Simulation summary

Q: What does DFT-r2SCAN give for phosphorus at the aluminum position (P_Al) in Al2 Cu1 (space group I4/mcm, #140) (remark: another form has nearly the same energy)?
A: The relaxation volume in a 192-site supercell is -1.2 Å^3 and the nearest defect atom–Al distance is 2.50 Å.

Q: What does DD-r²SCAN give for manganese at the zirconium position (Mn_Zr) in monoclinic ZrO2 (space group P21/c, #14) (most stable geometry for each charge state) (remark: not checked against measurements)?
A: The relaxation volume in charge state -2 with the Fermi level at the valence band maximum is 4.8 Å^3 and the defect relaxation volume in charge state -2 at E_F = E_CBM is 4.1 Å^3.

Q: What does DFT-r2SCAN give for Si on Ge's site in diamond-cubic Ge (space group Fd-3m) (in its lowest form at each charge)?
A: The relaxation volume ΔV_rel of the 0 charge state is -3.3 Å^3, the formation energy sensitivity to equibiaxial tensile strain in the (001) plane for the defect with charge 0, ∂E_form/∂ε is 19 meV/% and the strain derivative of the defect formation energy under uniaxial tension along [110], charge state 0 is 9 meV/%.

Q: What does DFT-PBEsol give for a substitutional zirconium atom (Zr_Ru) in hcp Ru (remark: this method missed its lab check)?
A: The V_rel is 6.4 Å^3, the dE_f/dε for biaxial strain in the (001) plane, tension positive is -163 meV/% and the ∂E_form/∂ε for [100] uniaxial loading with free lateral relaxation, tensile strain positive is -60 meV/%.

Q: What does DFT-r2SCAN give for the complex formed by a substitutional aluminum atom and a substitutional boron atom (Al_C–B_C) in C (space group Fd-3m, #227) (most stable geometry for each charge state)?
A: The relaxation volume in charge state -1 with the Fermi level at the valence band maximum is 11.6 Å^3, the defect relaxation volume in charge state -1 at E_F = E_CBM is 10.8 Å^3, the slope of defect formation energy vs. (001) biaxial tensile strain, charge state -1, Fermi level at VBM is -584 meV/%, the dE_f/dε for uniaxial stress ∥ [110] (ε > 0 in tension, q = -1, E_F = E_VBM, min. over orientations) is -329 meV/% and the upper limit over orientations of the formation energy vs. tensile strain slope, uniaxial stress along [110], charge -1, Fermi energy at the valence band edge is -248 meV/%.

Task: estimate the DD-r²SCAN result for the complex formed by tungsten at the hafnium position and a hydrogen interstitial (W_Hf–H_i) in ordered Hf0.5Zr0.5O2 (space group Pc, #7) (ordered alloy, lowest-energy configuration for each charge state) (remark: not checked against measurements).
Answer: relaxation volume ΔV_rel of the 0 charge state -1.8 Å^3

Task: estimate the DFT-r2SCAN result for Al vacancy in PtAl (space group P213).
Answer: relaxation volume in a 128-site supercell -4.6 Å^3

Task: estimate the DFT-HSE06 result for carbon at the oxygen position (C_O) in Hf1 O2 (space group Pca21, #29) (most stable geometry for each charge state) (remark: not checked against measurements).
Answer: relaxation volume in charge state +1 with the Fermi level at the valence band maximum 4.2 Å^3 and defect relaxation volume in charge state +1 at E_F = E_CBM 5.6 Å^3

Q: What does DD-r²SCAN give for a boron monovacancy (V_B) in B1 N1 (space group F-43m, #216) (most stable geometry for each charge state) (remark: not checked against measurements)?
A: The relaxation volume in charge state -2 with the Fermi level at the valence band maximum is 2.6 Å^3, the defect relaxation volume in charge state -2 at E_F = E_CBM is 1.4 Å^3, the slope of defect formation energy vs. (001) biaxial tensile strain, charge state -2, Fermi level at VBM is -105 meV/%, the dE_f/dε for uniaxial stress ∥ [110] (ε > 0 in tension, q = -2, E_F = E_VBM, min. over orientations) is -84 meV/% and the upper limit over orientations of the formation energy vs. tensile strain slope, uniaxial stress along [110], charge -2, Fermi energy at the valence band edge is -22 meV/%.

Q: What does DD-r²SCAN give for As on Si's site next to C on Si's site in diamond cubic Si (space group Fd-3m) (in its lowest form at each charge) (remark: the pair may not be bound)?
A: The relaxation volume in charge state +1 with the Fermi level at the valence band maximum is -20.9 Å^3, the defect relaxation volume in charge state +1 at E_F = E_CBM is -23.6 Å^3, the slope of defect formation energy vs. (001) biaxial tensile strain, charge state +1, Fermi level at VBM is 163 meV/%, the dE_f/dε for uniaxial stress ∥ [110] (ε > 0 in tension, q = +1, E_F = E_VBM, min. over orientations) is 71 meV/% and the upper limit over orientations of the formation energy vs. tensile strain slope, uniaxial stress along [110], charge +1, Fermi energy at the valence band edge is 82 meV/%.

Q: What does DFT-r2SCAN give for interstitial Fe in wurtzite GaN (space group P63mc) (in the lowest form on its migration path) (remark: not checked against measurements)?
A: The relaxation volume in charge state +2 with the Fermi level at the valence band maximum is 14.8 Å^3 and the defect relaxation volume in charge state +2 at E_F = E_CBM is 26.3 Å^3.

Task: estimate the DFT-r2SCAN result for a substitutional iridium atom (Ir_Al) in Al (space group Fm-3m, #225) (remark: the same calculation in PBEsol missed its lab check).
Answer: V_rel -7.8 Å^3, dE_f/dε for biaxial strain in the (111) plane, tension positive 53 meV/% and ∂E_form/∂ε for [100] uniaxial loading with free lateral relaxation, tensile strain positive 15 meV/%

Q: What does DFT-r2SCAN give for Si on Sn's site in rutile SnO2 (space group P42/mnm) (in its lowest form at each charge) (remark: not checked against measurements)?
A: The relaxation volume ΔV_rel of the 0 charge state is -14.1 Å^3, the formation energy sensitivity to equibiaxial tensile strain in the (001) plane for the defect with charge 0, ∂E_form/∂ε is 166 meV/% and the strain derivative of the defect formation energy under uniaxial tension along [100], charge state 0 is 33 meV/%.

Task: estimate the DD-r²SCAN result for the complex formed by oxygen at the carbon position and a carbon monovacancy (O_C–V_C) in 4H-SiC (space group P63mc, #186) (most stable geometry for each charge state) (remark: not checked against measurements).
Answer: relaxation volume ΔV_rel of the 0 charge state -1.5 Å^3, formation energy sensitivity to equibiaxial tensile strain in the (001) plane for the defect with charge 0, ∂E_form/∂ε 243 meV/%, strain derivative of the defect formation energy for uniaxial stress along [100] (tensile strain positive), charge state 0, minimum over defect orientations -74 meV/% and dE_f/dε for uniaxial stress ∥ [100] (ε > 0 in tension, q = 0, max. over orientations) 183 meV/%

Q: What does DFT-r2SCAN give for As on Nb's site in Nb (space group Im-3m)?
A: The relaxation volume in a 216-site supercell is -4.0 Å^3, the nearest defect atom–Nb distance is 2.86 Å and the Q_Bader(As), defect atom is -1.26 e.

Q: What does DFT-PBEsol give for a magnesium interstitial (Mg_i) in Ga1 In1 O4 Zn1 (space group P2/m, #10) (ordered-cation model, at the energy minimum of the migration pathway) (remark: not checked against measurements)?
A: The relaxation volume in charge state +2 with the Fermi level at the valence band maximum is 19.9 Å^3 and the defect relaxation volume in charge state +2 at E_F = E_CBM is 26.5 Å^3.

Task: estimate the DFT-r2SCAN result for a substitutional palladium atom (Pd_Mo) in Mo (space group Im-3m, #229).
Answer: relaxation volume in a 216-site supercell -0.6 Å^3, nearest defect atom–Mo distance 2.78 Å and Q_Bader(Pd), defect atom -0.87 e

Q: What does DFT-r2SCAN give for off-center O on Si's site in Si2 Zr1 (space group Cmcm, #63) (Si 4c site with nearest-neighbor Si at 2.60 Å)?
A: The relaxation volume in a 216-site supercell is 1.3 Å^3, the nearest defect atom–Si distance is 1.68 Å, the displacement of the O defect atom from its site center is 1.00 Å and the Q_Bader(O), defect atom is -1.53 e.

Task: estimate the DFT-HSE06 result for the complex formed by zinc at the aluminum position and an aluminum monovacancy (Zn_Al–V_Al) in corundum (Al2O3) (ground-state configuration along the migration path) (remark: the pair may not be bound; a rival form or path lies close; not checked against measurements).
Answer: relaxation volume in charge state -4 with the Fermi level at the valence band maximum 13.7 Å^3 and defect relaxation volume in charge state -4 at E_F = E_CBM -19.1 Å^3

Task: estimate the DFT-r2SCAN result for diffusion of interstitial hydrogen in Al2 Pt1 (space group Fm-3m, #225) (highest saddle point along the three-dimensional migration path, H adjacent to 2 Al and 2 Pt) (remark: rough, from a coarse k-mesh).
Answer: V_rel 3.7 Å^3

Task: estimate the HSEsol result for the complex formed by fluorine at the oxygen position and magnesium at the gallium position (F_O–Mg_Ga) in beta-Ga2O3 (space group C2/m, #12) (most stable geometry for each charge state) (remark: not checked against measurements).
Answer: relaxation volume ΔV_rel of the 0 charge state 3.4 Å^3, formation energy sensitivity to equibiaxial tensile strain in the (001) plane for the defect with charge 0, ∂E_form/∂ε -62 meV/% and strain derivative of the defect formation energy under uniaxial tension along [100], charge state 0 -12 meV/%

Task: estimate the RPBE result for a ruthenium-vacancy complex (Ru_Rh–V_Rh) in Rh (space group Fm-3m, #225) (ground-state configuration along the migration path) (remark: a rival form or path lies close; the same calculation in PBEsol missed its lab check).
Answer: V_rel -5.3 Å^3

Q: What does DFT-r2SCAN give for a nitrogen interstitial (N_i) in Lu1 Si1 (space group Cmcm, #63)?
A: The relaxation volume in a 192-site supercell is 5.1 Å^3, the nearest defect atom–Si distance is 1.95 Å and the Q_Bader(N), defect atom is -1.92 e.

Task: estimate the DFT-HSE06 result for the complex formed by phosphorus at the silicon position and an oxygen interstitial (P_Si–O_i) in beta-Si3N4 (most stable geometry for each charge state) (remark: not checked against measurements).
Answer: relaxation volume ΔV_rel of the 0 charge state 2.2 Å^3

Q: What does DFT-r2SCAN give for P on Si's site in ZrSiO4 (space group I41/amd) (in its lowest form at each charge) (remark: not checked against measurements)?
A: The relaxation volume in charge state +1 with the Fermi level at the valence band maximum is -1.7 Å^3, the defect relaxation volume in charge state +1 at E_F = E_CBM is 2.8 Å^3, the slope of defect formation energy vs. (001) biaxial tensile strain, charge state +1, Fermi level at VBM is -8 meV/% and the slope of defect formation energy vs. tensile strain, uniaxial stress along [100], charge +1, Fermi level at the valence band edge is -4 meV/%.

Task: estimate the DFT-r2SCAN result for interstitial Al in Al2Ti (space group Cmmm) (with the a axis shorter than b) (remark: a host atom left its site as it relaxed; another form has nearly the same energy).
Answer: relaxation volume in a 216-site supercell 23.6 Å^3 and nearest defect atom–Al distance 2.35 Å

Task: estimate the DFT-r2SCAN result for gold at the titanium position (Au_Ti) in rock-salt TiN (space group Fm-3m, #225) (remark: not checked against measurements).
Answer: V_rel 7.8 Å^3, (dE_f/dε_∥)_min over orientations, (001) biaxial strain, tension positive -228 meV/%, upper bound over defect orientations of the formation energy change per unit tensile biaxial strain in the (001) plane -220 meV/%, dE_f/dε for uniaxial stress ∥ [100] (ε > 0 in tension, min. over orientations) -96 meV/% and maximum ∂E_form/∂ε over orientations, uniaxial tension along [100] with lateral relaxation -90 meV/%

Task: estimate the DFT-r2SCAN result for an oxygen interstitial (O_i) in Ru1 Si1 (space group Pm-3m, #221).
Answer: relaxation volume in a 216-site supercell 11.9 Å^3, nearest defect atom–Si distance 1.71 Å and Q_Bader(O), defect atom -1.66 e

Task: estimate the DFT-r2SCAN result for Os on Si's site in zinc-blende SiGe (space group F-43m) (an ordered alloy, in its lowest form at each charge) (remark: the same atoms are lower as another defect; not checked against measurements).
Answer: relaxation volume ΔV_rel of the 0 charge state 0.3 Å^3, formation energy sensitivity to equibiaxial tensile strain in the (001) plane for the defect with charge 0, ∂E_form/∂ε -2 meV/% and strain derivative of the defect formation energy under uniaxial tension along [110], charge state 0 -1 meV/%

Task: estimate the DFT-r2SCAN result for antimony at the ruthenium position (Sb_Ru) in Al1 Ru1 (space group Pm-3m, #221).
Answer: relaxation volume in a 216-site supercell 9.2 Å^3, nearest defect atom–Al distance 2.80 Å and Q_Bader(Sb), defect atom -0.71 e

Q: What does DFT-PBEsol give for rhenium at the nickel position (Re_Ni) in fluorite-type NiSi2 (remark: not checked against measurements)?
A: The V_rel is 4.8 Å^3, the dE_f/dε for biaxial strain in the (001) plane, tension positive is -28 meV/% and the ∂E_form/∂ε for [100] uniaxial loading with free lateral relaxation, tensile strain positive is -8 meV/%.

Q: What does DFT-r2SCAN give for zirconium at the cobalt position (Zr_Co) in CaF2-type CoSi2 (remark: not checked against measurements)?
A: The V_rel is 17.6 Å^3, the (dE_f/dε_∥)_min over orientations, (001) biaxial strain, tension positive is -441 meV/%, the upper bound over defect orientations of the formation energy change per unit tensile biaxial strain in the (001) plane is -38 meV/%, the dE_f/dε for uniaxial stress ∥ [100] (ε > 0 in tension, min. over orientations) is -138 meV/% and the maximum ∂E_form/∂ε over orientations, uniaxial tension along [100] with lateral relaxation is 114 meV/%.